Computed values

## monoclinic Cu₃In₂AlO₆(100) [No. 12], 5.1 Å thick film
RPBE results
remark: doubtful: it includes the strain energy of another functional's geometry
surface energy γ: 1.09 J/m^2

## rocksalt ScN [No. 225], O incorporated on the N sublattice, O doping level: 12.5%
PBE results
lattice parameter along the a axis: 4.501 Å
doped-site bond distance d_avg, averaged over the 6 nearest neighbours: 2.278 Å
volume change per atom: -0.638 %

## C1b MnPtSb(110), 6.6 Å thick film
PBE results
maximum atom-resolved spin moment: 3.910 Bohr magnetons

## C54 TiGe₂(100), 6.2 Å thick film
PBEsol results
workfunction: 4.08 eV

## triclinic CaFeP₂O₇ [No. 2], Si incorporated on the P sublattice (site 1 of 2), sublattice concentration 1/8
PBEsol results
substitutional energy: -1.34 eV

## Ni2GeSi [P21], (100) surface, 9.2 Å film
LDA results
density of states within about 0.2 eV of the Fermi energy: 0.376 states/eV per atom

## Al3As2Sb [Imm2], Sn substituting for Sb, 1 in 5
PBEsol results
remark: doubtful
total magnetic moment per cell: 0.470 Bohr magnetons
maximum atom-resolved spin moment: 0.051 Bohr magnetons

## Janus SnSSe, two-dimensional crystal, number of layers: 2
LDA results
remark: doubtful
VBM depth below vacuum: 6.57 eV

## orthorhombic ordered Ta₀.₅Nb₀.₅(010) [No. 65], 4.6 Å thick film
PBE results
density of states within about 0.2 eV of the Fermi energy: 1.314 states/eV per atom

## monoclinic TiNbSiGe(010) [No. 8], 7.2 Å thick film
PBE results
mean nearest-neighbour distance: 2.598 Å
film thickness (nucleus to nucleus): 6.049 Å
shortest interatomic contact: 2.536 Å

## ZnO, (10-10) film, about 11 Å thick, with Mg for the outermost Zn
PBEsol results
calculated minimum direct band gap: 1.179 eV

## orthorhombic Sr₂CuO₃(010) [No. 71], 7.8 Å thick film
PBEsol results
surface energy γ: 1.01 J/m^2

## 2H-GaAs, neutral As vacancy, supercell of 36 atoms
r2SCAN+D3(BJ) results
remark: doubtful: the moment doesn't fit the electron count, so bands are partly filled on this k-mesh
total magnetic moment per cell: 0.801 Bohr magnetons
maximum atom-resolved spin moment: 0.065 Bohr magnetons

## orthorhombic InI(010) [No. 63], 18.6 Å thick film
SCAN results
VBM depth below vacuum: 4.98 eV

## trigonal Zn₃SSe₂(11-20) [No. 156], 4.0 Å thick film
PBE results
mean nearest-neighbour distance: 2.337 Å
film thickness (nucleus to nucleus): 2.485 Å
shortest interatomic contact: 2.268 Å

## monoclinic ordered Mg₀.₅Zn₀.₅O [No. 8], neutral Zn vacancy (site 2 of 3), relative to the pure elements, supercell of 36 atoms
PBE results
formation energy E_f: 5.62 eV

## tetragonal Ti₂ZrCN₂(110) [No. 107], 6.6 Å thick film
PET-OMat-S (machine-learned potential) results
surface energy γ: 1.22 J/m^2

## In6P2SbAs3 [Pm]
SevenNet-l3i5 (machine-learned potential) results
bulk modulus K: 47 GPa

## TiIrO4 [P21/c], (010) surface, 9.7 Å film
PBEsol results
workfunction: 6.20 eV

## rhombohedral InGa₃Al₂P₆ [No. 146], neutral Ga antisite on the P site (site 3 of 4), supercell of 24 atoms
PBEsol+D3 results
remark: doubtful
total magnetic moment per cell: 0.000 Bohr magnetons

## tetragonal HgInGaTe₄ [No. 82], Si incorporated on the In sublattice, sublattice concentration 1/5
r²SCAN results
lattice parameter along the a axis: 6.337 Å
lattice constant c: 12.03 Å
doped-site bond distance d_avg, averaged over the 4 nearest neighbours: 2.579 Å
volume change per atom: -1.008 %

## orthorhombic ordered Zr₀.₅Ti₀.₅Si₂(110) [No. 22], 6.4 Å thick film
LDA results
workfunction: 4.20 eV

## orthorhombic ordered In₀.₇₅Ga₀.₂₅P₀.₅As₀.₅ [No. 38], neutral Ga antisite on the In site (site 2 of 2), relative to the pure elements, supercell of 32 atoms
PW91 results
remark: doubtful: it includes the strain energy of another functional's geometry
formation energy E_f: -0.35 eV

## cubic LiAg₇ [No. 225], Mg incorporated on the Ag sublattice (next to 12 Ag), sublattice concentration 1/28
MACE-MPA-0 (machine-learned potential) results
substitutional energy: -0.70 eV

## rhombohedral ZnSiCS(11-20) [No. 160], 9.9 Å thick film
PBE+D3(BJ) results
EA: 3.85 eV

## rhombohedral Sb₂SeTe₂ [No. 160], two-dimensional crystal, 1 layer thick
PBEsol+D3(BJ) results
remark: doubtful
VBM depth below vacuum: 4.95 eV

## trigonal Sr₂In₂GaPb [No. 156], neutral In vacancy (next to 3 Pb), relative to the pure elements, supercell of 24 atoms
MACE-MPA-0 (machine-learned potential) results
formation energy E_f: 0.39 eV

## trigonal GeSi₄C(11-20) [No. 156], 3.6 Å thick film
PBEsol results
calculated band gap Eg: 0.58 eV

## trigonal ordered Sn₀.₂₅Ge₀.₆₂₅Si₀.₁₂₅ [No. 156], P incorporated on the Sn sublattice (next to 1 Ge and 3 Si), sublattice concentration 1/8
PET-OMat-S (machine-learned potential) results
substitutional energy: 0.18 eV

## Sn3Si15Ge16Sb2 [R3m], far pair
r²SCAN results
calculated E_gap (HOMO-LUMO): 0.000 eV

## C54 TiSi₂(010) [No. 70], 10.2 Å thick film
revPBE results
density of states within about 0.2 eV of the Fermi energy: 0.563 states/eV per atom

## PdAuSn8 [C2], neutral H interstitial, 30-atom cell
PBE results
maximum host-atom displacement: 0.383 Å